EuPt (space group P63/mmc) by DFT-r2SCAN => bulk modulus B_0 75 GPa
Pt3Se8W (space group C2/m) by OFR2 (remark: doubtful: it includes the strain energy of another functional's geometry) => enthalpy of formation -0.32 eV atom⁻¹
hexagonal iron germanide by RPA@PBEsol (remark: doubtful: it includes the strain energy of another functional's geometry) => enthalpy of formation -0.05 eV atom⁻¹
Al3S2 (space group R-3m) by DFT-r2SCAN => bulk modulus B_0 73 GPa